DFT results

At the optB88-vdW level, rock-salt GaTe [Fm-3m] (+1.5% biaxial strain in the (001) plane) shows a N(E) within ~0.2 eV of E_F of 0.466 states/eV per atom, an average Fermi velocity of 9.824 10⁵ m/s, an E(ε) − E(0) of 2.602 meV/atom and an average in-plane stress (tensile positive) of 1.174 GPa.
At the DFT-PBEsol level, LaCoBN [P4/nmm] shows a N(E) within ~0.2 eV of E_F of 0.279 states/eV per atom, an arithmetic mean of the Voigt and Reuss shear moduli of 79.40 GPa, a polycrystalline Young's modulus (Hill) of 207.4 GPa, a C11 of 265.0 GPa, a C12 of 152.7 GPa and a C13 of 119.2 GPa.
At the DFT (LDA) level, ordered Hf₀.₅Ti₀.₅Ge₂ [Amm2, #38] shows a N(E) within ~0.2 eV of E_F of 0.315 states/eV per atom.
At the DFT-HSE06 level, CMo₂ [P3̄m1, #164] (+1.5% biaxial strain in the (10-10) plane) shows a N(E) within ~0.2 eV of E_F of 0.398 states/eV per atom, an average Fermi velocity of 7.472 10⁵ m/s, an E(ε) − E(0) of 10.79 meV/atom and an average in-plane stress (tensile positive) of 9.009 GPa.